Calculated properties

An O atom (bonded to 2 Ga and 1 Zn; to 1 In, 1 Ga and 1 Zn without the defect; 2.14 Å from the defect) at an O vacancy (charge +2; the missing O was bonded to 2 In, 1 Ga and 1 Zn; nearest metals Ga at 2.1 Å, In at 2.2 Å, In at 2.7 Å, Zn at 2.9 Å and Ga at 3.1 Å) in underdense amorphous InGaZnO4 of density 4.75 g/cm³ was studied in LAK on r2SCAN geometries (remark: such values missed their lab check; a learned potential made the glass; includes a lasting rearrangement of the glass), where its quadrupole coupling C_Q of ¹⁷O equals 4.37 MHz.